Calculated properties

compound & symmetry & theory & valence-band spin splitting Δv [meV] & linear-in-k valence-band spin-splitting parameter [eV Å] & conduction-electron spin splitting [meV] & spin-splitting parameter α of the conduction band [eV Å] \\
\hline
K3Bi2V3O12 & No. 15 & r2SCAN + SOC & 0.00 & 0.00 & 0.00 & 0.00 \\
Sr4GeTeBr2 & No. 10 & r2SCAN + SOC & 0.00 & 0.00 & 0.00 & 0.00 \\
C8H7KO2S & No. 14 & r2SCAN + SOC & 0.00 & 0.00 & 0.00 & 0.00 \\
Na2ZnAsH & No. 11 & r2SCAN + SOC & 0.00 & 0.00 & 0.00 & 0.00 \\
Na2Ca3Cl8 & No. 12 & r2SCAN + SOC & 0.00 & 0.00 & 0.00 & 0.00 \\
CaLaAgS3 & Pnma & r2SCAN + SOC & 0.00 & 0.00 & 0.00 & 0.00 \\
Rb3LuF6 & No. 12 & r2SCAN + SOC & 0.00 & 0.00 & 0.00 & 0.00 \\
BiNF3 & C2/c & r2SCAN + SOC & 0.00 & 0.00 & 0.00 & 0.00 \\
Sc2(HPO3)3 & No. 176 & r2SCAN + SOC & 0.00 & 0.00 & 0.00 & 0.00 \\
Ba2P2TeO9 & P-1 & r2SCAN + SOC & 0.00 & 0.00 & 0.00 & 0.00 \\
Tl2Ni3PtS6 & No. 164 & r2SCAN + SOC & 0.00 & 0.00 & 0.00 & 0.00 \\
C20H14Br4N6O6 & No. 2 & r2SCAN + SOC & 0.00 & 0.00 & 0.00 & 0.00 \\